With ωB97M-V/SMD//B3LYP-D4, we obtain for the aqueous reaction CH3C(O)OOH + SnH3(SiH3) → CH3COOH + SnH3(OSiH3) (undissociated molecules at 1 mol/L in pure water, no explicit solvent) (remark: checked against only a few measurements) a Gibbs free energy of reaction at 25 °C of -424.2 kJ mol⁻¹ and an electronic energy change of the reaction of -428.7 kJ mol⁻¹.
With ωB97M-V/C-PCM//B3LYP-D4, we obtain for the transformation of Si(OCH3)3(CH2CH2CH3) plus H2O into Si(OH)(OCH3)2(CH2CH2CH3) plus CH3OH under aqueous conditions (1 molar in pure water, molecules treated as undissociated, explicit solvent omitted) (remark: checked against only a few measurements) a Gibbs free energy of reaction at 25 °C of -9.6 kJ mol⁻¹.
Calculations on the aqueous reaction H2O2 + Ge(OH)3(OGe(OH)3) → Ge(OH)3(OOH) + Ge(OH)4 (undissociated molecules at 1 mol/L in pure water, no explicit solvent) with ωB97M-V/C-PCM//B3LYP-D4 (remark: checked against only a few measurements) yield a Gibbs free energy of reaction at 25 °C of 16.8 kJ mol⁻¹.
Calculations on the aqueous reaction H2O + SiH(GeH3)2(SiH3) → Si(OH)(GeH3)2(SiH3) + H2 (undissociated molecules at 1 mol/L in pure water, no explicit solvent) with ωB97M-V/SMD//B3LYP-D4 (remark: checked against only a few measurements) yield a Gibbs free energy of reaction at 25 °C of -37.6 kJ mol⁻¹ and an electronic energy change of the reaction of -23.9 kJ mol⁻¹.
With LC-ωPBE-D3(BJ)/SMD//B3LYP-D4, we obtain for the formation of S(O)2(OH)(OIn(OH)2(H2O)) and PH3 from H2SO4 and In(OH)2(PH2)(H2O) in water (1 molar in pure water, molecules treated as undissociated, explicit solvent omitted) (remark: checked against only a few measurements) a Gibbs free energy of reaction at 25 °C of -68.0 kJ mol⁻¹.
With ωB97M-V/C-PCM//B3LYP-D4, we obtain for the transformation of H2O2 plus Si(GeH3)4 into H2O plus Si(GeH3)3(OGeH3) under aqueous conditions (1 molar in pure water, molecules treated as undissociated, explicit solvent omitted) (remark: checked against only a few measurements) a Gibbs free energy of reaction at 25 °C of -396.7 kJ mol⁻¹.
With ωB97M-V/C-PCM//B3LYP-D4, we obtain for the transformation of HCl plus Si(OH)(OSiH3)3 into SiH3(OH) plus SiCl(OH)(OSiH3)2 under aqueous conditions (1 molar in pure water, molecules treated as undissociated, explicit solvent omitted) (remark: checked against only a few measurements) a Gibbs free energy of reaction at 25 °C of 23.0 kJ mol⁻¹.
Calculations on the transformation of SiH3F plus H2O into HF plus SiH3(OH) under aqueous conditions (1 molar in pure water, molecules treated as undissociated, explicit solvent omitted) with PBE0-D3(BJ)/SMD//B3LYP-D4 (remark: checked against only a few measurements; the continuum hydrates HF too weakly) yield a Gibbs free energy of reaction at 25 °C of 30.3 kJ mol⁻¹.
With DLPNO-CCSD(T)/CBS//B3LYP-D4 plus ωB97M-V/SMD solvation, we obtain for the transformation of HF plus SiH2(NH2)(NHSiH3) into SiH2F(NH2) plus SiH3(NH2) under aqueous conditions (1 molar in pure water, molecules treated as undissociated, explicit solvent omitted) (remark: checked against only a few measurements; the continuum hydrates HF too weakly) a Gibbs free energy of reaction at 25 °C of -76.8 kJ mol⁻¹.
With r2SCAN-D4/SMD//B3LYP-D4, we obtain for [Al(OH)3(NH2)]⁻ + HF → [AlF(OH)3]⁻ + NH3 (in water) (1 molar in pure water, molecules treated as undissociated, explicit solvent omitted) (remark: checked against only a few measurements; the continuum hydrates HF too weakly; continuum solvation is poor at so high a charge) a Gibbs free energy of reaction at 25 °C of -143.6 kJ mol⁻¹.
With ωB97M-V/C-PCM//B3LYP-D4, we obtain for the aqueous reaction H2O + H14Si9 (SMILES [SiH2]1[SiH]2[SiH2][SiH]3[SiH2][SiH]1[SiH2][SiH]3[SiH2]2) → H14OSi9 (SMILES O[Si]12[SiH2][SiH]3[SiH2][SiH]([SiH2][SiH]1[SiH2]3)[SiH2]2) + H2 (1 molar in pure water, molecules treated as undissociated, explicit solvent omitted) (remark: checked against only a few measurements) a Gibbs free energy of reaction at 25 °C of -44.4 kJ mol⁻¹.
With DLPNO-CCSD(T)/CBS//B3LYP-D4 plus ωB97M-V/SMD solvation, we obtain for the aqueous reaction HOOCCOOH + Al(OH)2(OAl(OH)2(H2O))(H2O) → Al(OH)2(OC(O)(C(O)(OH)))(H2O) + Al(OH)3(H2O) (1 molar in pure water, molecules treated as undissociated, explicit solvent omitted) (remark: checked against only a few measurements) a Gibbs free energy of reaction at 25 °C of 16.6 kJ mol⁻¹.
With ωB97M-V/C-PCM//B3LYP-D4, we obtain for the transformation of H2O2 plus Si(OH)3(OSiH3) into Si(OH)3(OOH) plus SiH3(OH) under aqueous conditions (1 molar in pure water, molecules treated as undissociated, explicit solvent omitted) (remark: checked against only a few measurements) a Gibbs free energy of reaction at 25 °C of 28.2 kJ mol⁻¹.
With PBE0-D3(BJ)/SMD//B3LYP-D4, we obtain for the aqueous reaction Br2 + GaCl2(PH2)(H2O) → PH2Br + GaBrCl2(H2O) (undissociated molecules at 1 mol/L in pure water, no explicit solvent) (remark: checked against only a few measurements) a Gibbs free energy of reaction at 25 °C of -184.3 kJ mol⁻¹.
Calculations on the aqueous reaction SiH2F(GeH3) + H2O2 → SiH2F(OGeH3) + H2O (undissociated molecules at 1 mol/L in pure water, no explicit solvent) with LC-ωPBE-D3(BJ)/SMD//B3LYP-D4 (remark: checked against only a few measurements) yield a Gibbs free energy of reaction at 25 °C of -457.7 kJ mol⁻¹.
Calculations on the formation of P(O)(OH)2(OGeCl(OH)2) and GeH3(OH) from H3PO4 and GeCl(OH)2(OGeH3) in water (1 molar in pure water, molecules treated as undissociated, explicit solvent omitted) with ωB97M-V/SMD//B3LYP-D4 (remark: checked against only a few measurements) yield a Gibbs free energy of reaction at 25 °C of 8.8 kJ mol⁻¹ and an electronic energy change of the reaction of 7.9 kJ mol⁻¹.
Calculations on the aqueous reaction HF + H2F2O2Si2 (SMILES F[Si]1(F)O[SiH2]O1) → SiF3(OSiH2OH) (undissociated molecules at 1 mol/L in pure water, no explicit solvent) with LC-ωPBE-D3(BJ)/SMD//B3LYP-D4 (remark: checked against only a few measurements; the continuum hydrates HF too weakly) yield a Gibbs free energy of reaction at 25 °C of -125.0 kJ mol⁻¹.
With PBE0-D3(BJ)/SMD//B3LYP-D4, we obtain for the aqueous reaction H3PO4 + H8O7Si5 (SMILES O[Si]12O[SiH2]O[SiH](O[SiH2]O1)O[SiH2]O2) → H11O11PSi5 (SMILES O=P(O)(O)O[Si]1(O)O[SiH2]O[SiH](O[SiH2]O)O[SiH2]O1) (1 molar in pure water, molecules treated as undissociated, explicit solvent omitted) (remark: checked against only a few measurements) a Gibbs free energy of reaction at 25 °C of 12.4 kJ mol⁻¹.
With LC-ωPBE-D3(BJ)/SMD//B3LYP-D4, we obtain for the transformation of H2O plus GeHF(GeH3)2 into H2 plus GeF(OH)(GeH3)2 under aqueous conditions (1 molar in pure water, molecules treated as undissociated, explicit solvent omitted) (remark: checked against only a few measurements) a Gibbs free energy of reaction at 25 °C of -13.7 kJ mol⁻¹.
Calculations on the transformation of H2O2 plus Si(OH)3(SnH3) into H2O plus Si(OH)3(OSnH3) under aqueous conditions (1 molar in pure water, molecules treated as undissociated, explicit solvent omitted) with ωB97M-V/C-PCM//B3LYP-D4 (remark: checked against only a few measurements) yield a Gibbs free energy of reaction at 25 °C of -462.3 kJ mol⁻¹.
With PBE0-D3(BJ)/SMD//B3LYP-D4, we obtain for the reaction H3PO4 + Si(OH)3(N(SiH3)2) → Si(OH)3(OP(O)(OH)2) + SiH3(NHSiH3) in aqueous solution (1 molar in pure water, molecules treated as undissociated, explicit solvent omitted) (remark: checked against only a few measurements) a Gibbs free energy of reaction at 25 °C of -30.3 kJ mol⁻¹.
With ωB97M-V/SMD//B3LYP-D4, we obtain for the aqueous reaction H3PO4 + Hf(NH2)3(NHHf(NH2)3) → Hf(NH2)4 + P(O)(OH)2(OHf(NH2)3) (undissociated molecules at 1 mol/L in pure water, no explicit solvent) (remark: checked against only a few measurements) a Gibbs free energy of reaction at 25 °C of -143.4 kJ mol⁻¹ and an electronic energy change of the reaction of -151.0 kJ mol⁻¹.
With r2SCAN-D4/SMD//B3LYP-D4, we obtain for the transformation of H2O plus SiCl(OH)3 into HCl plus Si(OH)4 under aqueous conditions (1 molar in pure water, molecules treated as undissociated, explicit solvent omitted) (remark: checked against only a few measurements) a Gibbs free energy of reaction at 25 °C of -9.4 kJ mol⁻¹.
Calculations on the aqueous reaction HF + H16Si10 (SMILES [SiH2]1[SiH]2[SiH2][SiH]3[SiH2][SiH]1[SiH2][SiH]([SiH2]2)[SiH2]3) → H17FSi10 (SMILES F[SiH]1[SiH2][SiH]2[SiH2][SiH]([SiH3])[SiH2][SiH]([SiH2]1)[SiH2]2) (1 molar in pure water, molecules treated as undissociated, explicit solvent omitted) with ωB97M-V/C-PCM//B3LYP-D4 (remark: checked against only a few measurements) yield a Gibbs free energy of reaction at 25 °C of -55.8 kJ mol⁻¹.
With DLPNO-CCSD(T)/CBS//B3LYP-D4 plus ωB97M-V/SMD solvation, we obtain for the transformation of CH3C(O)OOH plus GeHF(GeH3)2 into CH3COOH plus GeHF(GeH3)(OGeH3) under aqueous conditions (1 molar in pure water, molecules treated as undissociated, explicit solvent omitted) (remark: checked against only a few measurements) a Gibbs free energy of reaction at 25 °C of -374.5 kJ mol⁻¹.
Calculations on the aqueous reaction H3PO4 + [Si(OH)3(OIn(OH)3)]⁻ → [P(O)(OH)2(OIn(OH)3)]⁻ + Si(OH)4 (1 molar in pure water, molecules treated as undissociated, explicit solvent omitted) with ωB97M-V/SMD//B3LYP-D4 (remark: checked against only a few measurements) yield a Gibbs free energy of reaction at 25 °C of -43.6 kJ mol⁻¹ and an electronic energy change of the reaction of -52.1 kJ mol⁻¹.
Calculations on the aqueous reaction HF + Si(OH)4 → H2O + SiF(OH)3 (undissociated molecules at 1 mol/L in pure water, no explicit solvent) with r2SCAN-D4/SMD//B3LYP-D4 (remark: checked against only a few measurements; the continuum hydrates HF too weakly) yield a Gibbs free energy of reaction at 25 °C of -36.2 kJ mol⁻¹.
Calculations on the aq. reaction forming Ge(OH)3(NH2) plus Ge(OH)4 from NH3 plus Ge(OH)3(OGe(OH)3) (1 molar in pure water, molecules treated as undissociated, explicit solvent omitted) with r2SCAN-D4/SMD//B3LYP-D4 (remark: checked against only a few measurements) yield a Gibbs free energy of reaction at 25 °C of 18.5 kJ mol⁻¹.
Calculations on the transformation of HF plus SiH2(OH)(PH2) into SiH2F(OH) plus PH3 under aqueous conditions (1 molar in pure water, molecules treated as undissociated, explicit solvent omitted) with PBE0-D3(BJ)/SMD//B3LYP-D4 (remark: checked against only a few measurements; the continuum hydrates HF too weakly) yield a Gibbs free energy of reaction at 25 °C of -104.7 kJ mol⁻¹.
Calculations on the aq. reaction forming Ta(O)F(OH)2 plus Ta(O)(OH)3 from HF plus Ta(O)(OH)2(OTa(O)(OH)2) (1 molar in pure water, molecules treated as undissociated, explicit solvent omitted) with DLPNO-CCSD(T)/CBS//B3LYP-D4 plus ωB97M-V/SMD solvation (remark: checked against only a few measurements; the continuum hydrates HF too weakly) yield a Gibbs free energy of reaction at 25 °C of -17.4 kJ mol⁻¹.
Calculations on the transformation of HF plus Si2H6 into SiH2F(SiH3) plus H2 under aqueous conditions (1 molar in pure water, molecules treated as undissociated, explicit solvent omitted) with ωB97M-V/SMD//B3LYP-D4 (remark: checked against only a few measurements; the continuum hydrates HF too weakly) yield a Gibbs free energy of reaction at 25 °C of -80.7 kJ mol⁻¹ and an electronic energy change of the reaction of -77.2 kJ mol⁻¹.
Calculations on the transformation of NH2OH plus SiH(SiH3)3 into Si(ONH2)(SiH3)3 plus H2 under aqueous conditions (1 molar in pure water, molecules treated as undissociated, explicit solvent omitted) with LC-ωPBE-D3(BJ)/SMD//B3LYP-D4 (remark: checked against only a few measurements) yield a Gibbs free energy of reaction at 25 °C of -25.0 kJ mol⁻¹.